{"formula": "yttrium hafnium oxide (Y₂HfO₅)", "sg": "#63", "case": "(0 0 1)-oriented surface, 5.4 Å film", "xc": "vdW-DF-C09", "ionization potential (IP) [eV]": 3.91}